Calculated properties

With PET-OMAD-S (machine-learned potential), we obtain for the (100) surface of Ag3Al (I4/mmm) (8.0 Å film) a specific surface energy of 1.22 J/m². Calculations on a Mo₂Fe(001) slab (Fmmm) (6.4 Å film) with EAM (force field) yield a specific surface energy of 2.41 J/m². With GGA-PBEsol, we obtain for a HfReSi(101̄0) slab (P6̄2m) (6.0 Å film) a specific surface energy of 3.05 J/m². With SevenNet-l3i5 (machine-learned potential), we obtain for a PtNiSi₂(010) slab (Pmc2₁) (5.9 Å film) a specific surface energy of 1.80 J/m².